Simulation summary

HSE06 run on Fe6Co3Pt4Ni3 in Cmmm, Cr_Fe center (next to 2 Co, 4 Fe, 2 Ni and 4 Pt), 1 out of 12 finished: N(E) within ~0.4 eV of E_F = 0.271 states/eV per atom, spin polarisation of the electronic states near the Fermi level = -27.73 %, net spin magnetic moment per cell = 59.61 μB, highest spin moment of any atom = 3.491 μB
r²SCAN run on Zr3Ru4Ga in P4/mmm finished: N(E) within ~0.4 eV of E_F = 0.277 states/eV per atom
rSCAN run on NbB4 in C2/m finished: N(E) within ~0.4 eV of E_F = 0.285 states/eV per atom
MS-B86bl run on Ba2Al in P-62m, Sn_Al center (3-fold site), doped with 16.7% tin finished: N(E) within ~0.4 eV of E_F = 1.106 states/eV per atom
r²SCAN run on ZrTiSn in P4/nmm, Na_Zr center, 1 out of 8 finished: N(E) within ~0.4 eV of E_F = 0.912 states/eV per atom
r2SCAN+SOC run on W2Ru5Ir in I4/mmm finished: N(E) within ~0.4 eV of E_F = 0.743 states/eV per atom
r²SCAN run on Hf3Zr3In in P63/m finished: N(E) within ~0.4 eV of E_F = 0.933 states/eV per atom
PBEsol run on MnCoGa2 in I4/mmm finished: N(E) within ~0.4 eV of E_F = 0.679 states/eV per atom, highest spin moment of any atom = 2.607 μB
rev-vdW-DF2 run on Zr2Pd9Cu in P4/mmm, Hf_Zr center, 1 out of 4 finished: N(E) within ~0.4 eV of E_F = 0.638 states/eV per atom
SOGGA11 run on Y2Cu3Zn4Al in P-4m2, Si_Al center, 1 out of 4 finished: N(E) within ~0.4 eV of E_F = 0.526 states/eV per atom
rSCAN run on WAlO4 in I4_1/a finished: N(E) within ~0.4 eV of E_F = 0.452 states/eV per atom
BLYP run on bcc Au finished: N(E) within ~0.4 eV of E_F = 0.271 states/eV per atom
HSEsol run on Ti3ZnN in Pm-3m, neutral B interstitial, 35-atom cell finished: N(E) within ~0.4 eV of E_F = 0.444 states/eV per atom
HSE06 run on Y3Mn2Ge7 in P2/m finished: N(E) within ~0.4 eV of E_F = 0.431 states/eV per atom
HSE06 run on Sc2IrAl in Fm-3m, Y_Sc center, 1 out of 16 finished: N(E) within ~0.4 eV of E_F = 0.276 states/eV per atom
HSEsol run on Ti2Nb2MoNi in P4mm finished: N(E) within ~0.4 eV of E_F = 0.757 states/eV per atom, Ti4MoNi–Nb4MoNi mixing energy (P4/mmm endmembers as reference) = -29.76 meV per atom